CuMgInTe3 in C2221 by HSE06 => volume 31.6 Å³/atom
AlCo4Fe3 in Im-3m by r2SCAN => volume 11.4 Å³/atom
Hf15MgGe16 in Cm by r2SCAN => volume 18.2 Å³/atom
Ir5CrMg2B2 in P4/mbm by r2SCAN => volume 12.9 Å³/atom